DFT results

r²SCAN shifted to the HSE06 gap predicts that double perovskite neodymium magnesium titanate (remark: 4f levels left out) has an energy at which direct absorption first reaches 1 per micrometre of 5.15 eV, a calculated onset–gap separation (E$_{onset}$ − E$_{gap}$) of 0.11 eV, an energy at which direct absorption first reaches 10 per micrometre of 5.30 eV, an optical absorption coefficient for vertical transitions at a wavelength of 589 nm of 0.00 per μm and an ideal solar cell efficiency η (thickness L = 0.5 μm, direct absorption) of 0.0 %.

r²SCAN+rVV10 shifted to the HSE06 gap predicts that Ag3TaSe2S2 (space group Cmm2) has an energy at which direct absorption first reaches 1 per micrometre of 3.08 eV, a calculated onset–gap separation (E$_{onset}$ − E$_{gap}$) of 0.51 eV, an energy at which direct absorption first reaches 10 per micrometre of 3.29 eV, an optical absorption coefficient for vertical transitions at a wavelength of 589 nm of 0.00 per μm and an ideal solar cell efficiency η (thickness L = 0.5 μm, direct absorption) of 3.0 %.

r²SCAN shifted to the HSE06 gap gives Li₂CdGeF₈ (space group Cmmm, no. 65) an energy at which direct absorption first reaches 1 per micrometre of 7.22 eV, a calculated onset–gap separation (E$_{onset}$ − E$_{gap}$) of 0.83 eV, an energy at which direct absorption first reaches 10 per micrometre of 7.88 eV, an optical absorption coefficient for vertical transitions at a wavelength of 589 nm of 0.00 per μm and an ideal solar cell efficiency η (thickness L = 0.5 μm, direct absorption) of 0.0 %.

r²SCAN+rVV10 shifted to the HSE06 gap predicts that K2NaInCl6 (space group P21/c) has an energy at which direct absorption first reaches 1 per micrometre of 5.25 eV, a calculated onset–gap separation (E$_{onset}$ − E$_{gap}$) of 0.15 eV, an energy at which direct absorption first reaches 10 per micrometre of 5.54 eV, an optical absorption coefficient for vertical transitions at a wavelength of 589 nm of 0.00 per μm and an ideal solar cell efficiency η (thickness L = 0.5 μm, direct absorption) of 0.0 %.

r²SCAN+U shifted to the HSE06 gap predicts that BiMn$_2$O$_2$(PO$_4$) (space group Pnma) has an energy at which direct absorption first reaches 1 per micrometre of 4.44 eV, a calculated onset–gap separation (E$_{onset}$ − E$_{gap}$) of 1.10 eV, an energy at which direct absorption first reaches 10 per micrometre of 5.16 eV, an optical absorption coefficient for vertical transitions at a wavelength of 589 nm of 0.00 per μm and an ideal solar cell efficiency η (thickness L = 0.5 μm, direct absorption) of 0.4 %.

r²SCAN+rVV10 shifted to the HSE06 gap predicts that C22H14Cl2O (space group Pc) has an energy at which direct absorption first reaches 1 per micrometre of 3.06 eV, a calculated onset–gap separation (E$_{onset}$ − E$_{gap}$) of 0.41 eV, an energy at which direct absorption first reaches 10 per micrometre of 3.32 eV, an optical absorption coefficient for vertical transitions at a wavelength of 589 nm of 0.00 per μm and an ideal solar cell efficiency η (thickness L = 0.5 μm, direct absorption) of 3.2 %.

r²SCAN+U+rVV10 shifted to the HSE06 gap gives Cd$_2$VCl$_6$ (space group R$\bar{3}$) an energy at which direct absorption first reaches 1 per micrometre of 3.75 eV, a calculated onset–gap separation (E$_{onset}$ − E$_{gap}$) of 0.66 eV, an energy at which direct absorption first reaches 10 per micrometre of 4.06 eV, an optical absorption coefficient for vertical transitions at a wavelength of 589 nm of 0.00 per μm and an ideal solar cell efficiency η (thickness L = 0.5 μm, direct absorption) of 0.8 %.

r²SCAN shifted to the HSE06 gap gives Cs2TlMg2F7 (space group I4/mmm) an energy at which direct absorption first reaches 1 per micrometre of 6.05 eV, a calculated onset–gap separation (E$_{onset}$ − E$_{gap}$) of 0.03 eV, an energy at which direct absorption first reaches 10 per micrometre of 6.07 eV, an optical absorption coefficient for vertical transitions at a wavelength of 589 nm of 0.00 per μm and an ideal solar cell efficiency η (thickness L = 0.5 μm, direct absorption) of 0.0 %.

r²SCAN+rVV10 shifted to the HSE06 gap predicts that NaYSn$_2$Br$_8$ (space group P2/m) has an energy at which direct absorption first reaches 1 per micrometre of 3.39 eV, a calculated onset–gap separation (E$_{onset}$ − E$_{gap}$) of 0.01 eV, an energy at which direct absorption first reaches 10 per micrometre of 3.68 eV, an optical absorption coefficient for vertical transitions at a wavelength of 589 nm of 0.00 per μm and an ideal solar cell efficiency η (thickness L = 0.5 μm, direct absorption) of 1.6 %.

r²SCAN shifted to the HSE06 gap predicts that KNa2AsO4 (space group I-42m) has an energy at which direct absorption first reaches 1 per micrometre of 6.06 eV, a calculated onset–gap separation (E$_{onset}$ − E$_{gap}$) of 0.52 eV, an energy at which direct absorption first reaches 10 per micrometre of 6.48 eV, an optical absorption coefficient for vertical transitions at a wavelength of 589 nm of 0.00 per μm and an ideal solar cell efficiency η (thickness L = 0.5 μm, direct absorption) of 0.0 %.

r²SCAN+rVV10 shifted to the HSE06 gap predicts that ordered Mg$_{0.5}$Hg$_{0.5}$I (space group R$\bar{3}$m) has an energy at which direct absorption first reaches 1 per micrometre of 3.46 eV, a calculated onset–gap separation (E$_{onset}$ − E$_{gap}$) of 0.35 eV, an energy at which direct absorption first reaches 10 per micrometre of 3.53 eV, an optical absorption coefficient for vertical transitions at a wavelength of 589 nm of 0.00 per μm and an ideal solar cell efficiency η (thickness L = 0.5 μm, direct absorption) of 1.3 %.

r²SCAN+rVV10 shifted to the HSE06 gap predicts that RbTl$_2$NpCl$_6$ (space group R3) has an energy at which direct absorption first reaches 1 per micrometre of 4.53 eV, a calculated onset–gap separation (E$_{onset}$ − E$_{gap}$) of 0.87 eV, an energy at which direct absorption first reaches 10 per micrometre of 5.11 eV, an optical absorption coefficient for vertical transitions at a wavelength of 589 nm of 0.00 per μm and an ideal solar cell efficiency η (thickness L = 0.5 μm, direct absorption) of 0.1 %.